evGW0 predicts that KLiHgS2 in P3m1 has a theoretical VBM–CBM gap of 2.23 eV. DFT-HSE06 gives Mg$_5$BeP$_4$ in P-3m1, #164 a theoretical VBM–CBM gap of 1.45 eV.